formula; symmetry; system; theory; result
NiCu2Al; No. 139; -; r²SCAN+rVV10; N(E) within ~0.4 eV of EF 0.416 states/eV per atom
Co3Cu2; Cm; neutral Co vacancy (site 5 of 6), 30-atom cell; r²SCAN+rVV10; "N(E) within ~0.4 eV of EF 0.740 states/eV per atom; DOS spin polarization near EF -62.67 %; net magnetic moment of the simulation cell (spin only) 31.83 μB; largest single-site spin moment (m_max) 1.980 μB"
Ti4Ni4Ge3Si; No. 6; gold-on-nickel substitution (AuNi) (site 1 of 4), 1 in every 8 substituted; HISS; N(E) within ~0.4 eV of EF 0.368 states/eV per atom
Pd3Au7; C2/m; neutral Pd vacancy (next to 12 Au), 30-atom cell; r²SCAN+SOC; N(E) within ~0.4 eV of EF 0.366 states/eV per atom